First-principles data

r2SCAN gives SrNi2Si [R-3m] (remark: metallic, and in good metals electrons carry most of the heat) an electronic contribution to the thermal conductivity at 300 K (Wiedemann–Franz law) of 68 W/(m·K), a bulk/shear modulus ratio of 2.24, a longitudinal wave velocity of 5.09 km/s, a shear sound velocity of 2.69 km/s, a mean sound speed of 3.01 km/s, a θ$_D$ of 340 K and a minimum lattice thermal conductivity κ$_{min}$ of 0.84 W/(m·K). r2SCAN+rVV10 gives cubic Ba$_4$Bi$_3$ [I$\bar{4}$3d] (remark: metallic, and in good metals electrons carry most of the heat) an electronic thermal conductivity at 300 K from the Wiedemann–Franz law (r2SCAN) of 3.6 W/(m·K), a bulk/shear modulus ratio of 2.02, a longitudinal wave velocity of 2.67 km/s, a shear sound velocity of 1.46 km/s, a mean sound speed of 1.62 km/s, a θ$_D$ of 139 K and a minimum lattice thermal conductivity κ$_{min}$ of 0.26 W/(m·K). r2SCAN gives orthorhombic CuNiY$_2$ [Amm2] (remark: metallic, and in good metals electrons carry most of the heat) an electronic contribution to the thermal conductivity at 300 K (Wiedemann–Franz law) of 30 W/(m·K), a bulk/shear modulus ratio of 3.18, a longitudinal wave velocity of 4.23 km/s, a shear sound velocity of 1.99 km/s, a mean sound speed of 2.24 km/s, a θ$_D$ of 243 K and a minimum lattice thermal conductivity κ$_{min}$ of 0.61 W/(m·K). r2SCAN gives Ti4In3 [P6/mmm] (remark: metallic, and in good metals electrons carry most of the heat) an electronic contribution to the thermal conductivity at 300 K (Wiedemann–Franz law) of 29 W/(m·K), a bulk/shear modulus ratio of 1.33, a longitudinal wave velocity of 5.39 km/s, a shear sound velocity of 3.31 km/s, a mean sound speed of 3.65 km/s, a θ$_D$ of 407 K and a minimum lattice thermal conductivity κ$_{min}$ of 0.94 W/(m·K). In experiments on Nb0.4Mo0.6 (alloy, bcc, Im-3m), the Debye temperature is 429 K (calorimetric). r2SCAN gives Nb2Mo3 [I4/mmm] (remark: metallic, and in good metals electrons carry most of the heat) an electronic contribution to the thermal conductivity at 300 K (Wiedemann–Franz law) of 140 W/(m·K), a bulk/shear modulus ratio of 2.49, a longitudinal wave velocity of 6.13 km/s, a shear sound velocity of 3.14 km/s, a mean sound speed of 3.51 km/s, a θ$_D$ of 411 K and a minimum lattice thermal conductivity κ$_{min}$ of 1.1 W/(m·K). r2SCAN predicts that cubic InPt$_4$Sr [F$\bar{4}$3m] (remark: metallic, and in good metals electrons carry most of the heat) has an electronic contribution to the thermal conductivity at 300 K (Wiedemann–Franz law) of 24 W/(m·K), a bulk/shear modulus ratio of 3.21, a longitudinal wave velocity of 3.80 km/s, a shear sound velocity of 1.79 km/s, a mean sound speed of 2.01 km/s, a θ$_D$ of 225 K and a minimum lattice thermal conductivity κ$_{min}$ of 0.58 W/(m·K). r2SCAN gives tetragonal AlInTi$_2$ [P4/mmm] (remark: metallic, and in good metals electrons carry most of the heat) an electronic contribution to the thermal conductivity at 300 K (Wiedemann–Franz law) of 37 W/(m·K), a bulk/shear modulus ratio of 1.52, a longitudinal wave velocity of 6.00 km/s, a shear sound velocity of 3.55 km/s, a mean sound speed of 3.93 km/s, a θ$_D$ of 451 K and a minimum lattice thermal conductivity κ$_{min}$ of 1.1 W/(m·K). r2SCAN gives rhombohedral Nd$_3$Pt$_2$ [R$\bar{3}$] (remark: metallic, and in good metals electrons carry most of the heat) an electronic contribution to the thermal conductivity at 300 K (Wiedemann–Franz law) of 3.5 W/(m·K), a bulk/shear modulus ratio of 5.60, a longitudinal wave velocity of 2.95 km/s, a shear sound velocity of 1.12 km/s, a mean sound speed of 1.27 km/s, a θ$_D$ of 127 K and a minimum lattice thermal conductivity κ$_{min}$ of 0.33 W/(m·K). r2SCAN predicts that hexagonal Al$_3$Ca$_3$Ge$_2$Pt [P$\bar{6}$2m] (remark: metallic, and in good metals electrons carry most of the heat) has an electronic contribution to the thermal conductivity at 300 K (Wiedemann–Franz law) of 24 W/(m·K), a bulk/shear modulus ratio of 1.35, a longitudinal wave velocity of 5.53 km/s, a shear sound velocity of 3.37 km/s, a mean sound speed of 3.72 km/s, a θ$_D$ of 407 K and a minimum lattice thermal conductivity κ$_{min}$ of 0.92 W/(m·K). r2SCAN predicts that hexagonal Ga$_2$HfPt$_4$Y [P$\bar{6}$m2] (remark: metallic, and in good metals electrons carry most of the heat) has an electronic contribution to the thermal conductivity at 300 K (Wiedemann–Franz law) of 33 W/(m·K), a bulk/shear modulus ratio of 2.93, a longitudinal wave velocity of 4.14 km/s, a shear sound velocity of 2.01 km/s, a mean sound speed of 2.26 km/s, a θ$_D$ of 257 K and a minimum lattice thermal conductivity κ$_{min}$ of 0.66 W/(m·K). r2SCAN gives hexagonal CuNiP$_2$Sr$_2$ [P$\bar{6}$m2] (remark: metallic, and in good metals electrons carry most of the heat) an electronic contribution to the thermal conductivity at 300 K (Wiedemann–Franz law) of 33 W/(m·K), a bulk/shear modulus ratio of 1.63, a longitudinal wave velocity of 5.39 km/s, a shear sound velocity of 3.13 km/s, a mean sound speed of 3.47 km/s, a θ$_D$ of 379 K and a minimum lattice thermal conductivity κ$_{min}$ of 0.87 W/(m·K). r2SCAN gives cubic LuRu [Pm$\bar{3}$m] (remark: metallic, and in good metals electrons carry most of the heat) an electronic contribution to the thermal conductivity at 300 K (Wiedemann–Franz law) of 100 W/(m·K), a bulk/shear modulus ratio of 2.40, a longitudinal wave velocity of 4.10 km/s, a shear sound velocity of 2.12 km/s, a mean sound speed of 2.37 km/s, a θ$_D$ of 269 K and a minimum lattice thermal conductivity κ$_{min}$ of 0.67 W/(m·K). r2SCAN gives Sc3PS2 [Immm] (remark: metallic, and in good metals electrons carry most of the heat) an electronic contribution to the thermal conductivity at 300 K (Wiedemann–Franz law) of 39 W/(m·K), a bulk/shear modulus ratio of 1.54, a longitudinal wave velocity of 7.37 km/s, a shear sound velocity of 4.35 km/s, a mean sound speed of 4.82 km/s, a θ$_D$ of 546 K and a minimum lattice thermal conductivity κ$_{min}$ of 1.3 W/(m·K). r2SCAN gives cubic Al$_4$HfTa [F$\bar{4}$3m] (remark: metallic, and in good metals electrons carry most of the heat) an electronic contribution to the thermal conductivity at 300 K (Wiedemann–Franz law) of 40 W/(m·K), a bulk/shear modulus ratio of 1.39, a longitudinal wave velocity of 5.95 km/s, a shear sound velocity of 3.61 km/s, a mean sound speed of 3.99 km/s, a θ$_D$ of 468 K and a minimum lattice thermal conductivity κ$_{min}$ of 1.1 W/(m·K). r2SCAN predicts that tetragonal Al$_2$CaGa$_2$ [I4/mmm] (remark: metallic, and in good metals electrons carry most of the heat) has an electronic contribution to the thermal conductivity at 300 K (Wiedemann–Franz law) of 30 W/(m·K), a bulk/shear modulus ratio of 1.87, a longitudinal wave velocity of 5.37 km/s, a shear sound velocity of 3.00 km/s, a mean sound speed of 3.34 km/s, a θ$_D$ of 368 K and a minimum lattice thermal conductivity κ$_{min}$ of 0.87 W/(m·K). r2SCAN gives cubic OSc$_6$Sn$_2$ [Fm$\bar{3}$m] (remark: metallic, and in good metals electrons carry most of the heat) a PBEsol Wiedemann-Franz electronic thermal conductivity κ$_{el}$ at 300 K of 8.6 W/(m·K), a bulk/shear modulus ratio of 1.85, a longitudinal wave velocity of 5.50 km/s, a shear sound velocity of 3.08 km/s, a mean sound speed of 3.43 km/s, a θ$_D$ of 377 K and a minimum lattice thermal conductivity κ$_{min}$ of 0.88 W/(m·K).